DFT results

When TiCr2AlC2 (space group P6_3/mmc, no. 194) is calculated with DFT (r2SCAN), the B0 is 167 GPa.
We ran r²SCAN+rVV10 on Rb4H2S (space group I4_1/amd, no. 141) and found that its B0 is 15 GPa.